Simulation summary

When KBaSb (F-43m) is calculated with LDA (remark: without LO-TO splitting), the highest optical phonon frequency at Γ is 121 1/cm.
When COS (R3m, rhombohedral) (pressurized to 0.5 GPa) is calculated with PET-OMat-S+D3(BJ) (machine-learned potential), the volume per atom is 20.0 Å³ per atom.
When the gallium telluride Ga5Te6 (C2/m, monoclinic) is calculated with LDA, the volume per atom is 25.1 Å³ per atom.
We ran r2SCAN+SOC on Sc5TiRu8In2 intermetallic (P2/m, monoclinic) (remark: doubtful: it includes the strain energy of another functional's geometry) and found that its enthalpy of formation is -0.50 eV per atom.
We ran rMS-RPBEl on Cd2Pb4Se3S3 (P1, triclinic) (remark: doubtful: it includes the strain energy of another functional's geometry) and found that its enthalpy of formation is -0.41 eV per atom.
When Al4GaN4As (I-4m2, tetragonal) ([001] axis strained uniaxially by +3%) is calculated with r2SCAN, the unit-cell parameter a is 3.234 Å, the c is 24.08 Å, the calculated density is 4.069 g cm⁻³, the average nearest-neighbour interatomic distance is 1.974 Å, the shortest As nearest-neighbour distance is 2.374 Å and the maximum first-shell bond length around arsenic is 2.374 Å.
We ran PET-OMAD-S (machine-learned potential) on L12 YAl3 (Pm-3m) (remark: without LO-TO splitting) and found that its highest optical phonon frequency at Γ is 288 1/cm.
When NaBaTiBiO6 (F-43m, cubic) ((001)-plane biaxial strain: -0.5%) is calculated with BLYP (remark: doubtful), the me* is 0.35 m₀.
When the strontium iridium oxide SrIr2O6 (P-31m, trigonal) ([0001] axis strained uniaxially by +0.75%) is calculated with r2SCAN, the unit-cell parameter a is 5.298 Å, the c is 5.239 Å, the calculated density is 7.406 g cm⁻³, the average nearest-neighbour interatomic distance is 2.031 Å, the shortest O nearest-neighbour distance is 1.967 Å and the maximum first-shell bond length around oxygen is 1.967 Å.
We ran r2SCAN on Cu4NiSi2S7 (C2, monoclinic) (pressurized to 6 GPa) and found that its net spin moment is 0.14 Bohr magnetons per atom.
When Au2Bi3 intermetallic (P63/mmc, hexagonal) is calculated with PBEsol (remark: without LO-TO splitting), the highest optical phonon frequency at Γ is 121 1/cm.
When the tungsten nitride WN (P63mc, hexagonal) is calculated with LDA (remark: doubtful: it includes the strain energy of another functional's geometry), the energy relative to the Pnma phase is 188.8 meV per atom.
We ran HSE06 on the lead zinc sulfide Pb3ZnS4 (P4/mmm, tetragonal) (in the unit cell of Pb3CdS4) and found that its calculated lowest direct bandgap is 0.920 eV.
When MnPt6Ni intermetallic (P4/mmm, tetragonal) is calculated with r2SCAN (remark: doubtful), the enthalpy of formation is -0.30 eV per atom.
We ran PBEsol+DMFT on Ti2CrIr2CuGa2 (Fmm2) and found that its largest screened d-shell local moment in the paramagnetic phase is 1.496 Bohr magnetons, its max. d-shell μ_inst is 2.398 Bohr magnetons and its m*/m_band is 1.967.
When Zn2AlNS2 (Cmc21) is calculated with TASK (remark: doubtful), the me* is 0.41 m₀.